Sm4RhIn (space group F-43m) was studied in DFT (PBEsol), where its logarithmically averaged phonon energy ħω_log equals 9.0 meV, its London penetration depth λ$_L$ in the clean limit equals 136 nm, its ξ$_{clean}$ equals 473 nm and its electron–phonon coupling constant times mean square phonon energy equals 49 meV².

Ba$_3$Pt$_4$In$_4$ (space group Immm, No. 71) was studied in DFT (PBEsol), where its logarithmically averaged phonon energy ħω_log equals 8.4 meV and its electron–phonon coupling constant times mean square phonon energy equals 36 meV².

Hf$_2$Ir$_6$B (space group Fm$\bar{3}$m, No. 225) was studied in DFT (PBEsol), where its logarithmically averaged phonon energy ħω_log equals 17.2 meV and its electron–phonon coupling constant times mean square phonon energy equals 97 meV².

platinum digermanide (space group Pnnm, No. 58) was studied in DFT (PBEsol), where its logarithmically averaged phonon energy ħω_log equals 13.1 meV, its London penetration depth λ$_L$ in the clean limit equals 54 nm, its ξ$_{clean}$ equals 2282 nm and its electron–phonon coupling constant times mean square phonon energy equals 116 meV².

Within DFT (r2SCAN), LiSc$_3$S$_4$ (space group C2/m, No. 12) (spin-orbit: if heavy) is found to have a logarithmically averaged phonon energy ħω_log of 22.7 meV, a r2SCAN London penetration depth λ$_L$ in the clean limit, including any SOC correction of 55 nm, a clean-limit coherence length (r2SCAN, with any SOC correction) of 3735 nm and a product λ⟨ω²⟩ of EPC constant and mean square phonon frequency in r2SCAN, with any SOC correction of 229 meV².

Within DFT (PBEsol), TaGe (space group P213) is found to have a logarithmically averaged phonon energy ħω_log of 15.3 meV and an electron–phonon coupling constant times mean square phonon energy of 100 meV².

Within DFT (PBEsol), titanium silicon carbide MAX phase is found to have a logarithmically averaged phonon energy ħω_log of 33.9 meV and an electron–phonon coupling constant times mean square phonon energy of 541 meV².

TiVC$_2$ (space group R$\bar{3}$m, No. 166) was studied in DFT (PBEsol), where its logarithmically averaged phonon energy ħω_log equals 40.8 meV, its London penetration depth λ$_L$ in the clean limit equals 50 nm, its ξ$_{clean}$ equals 169 nm, its spread of SC gap Δ(k) over the FS equals 66 % and its electron–phonon coupling constant times mean square phonon energy equals 1254 meV².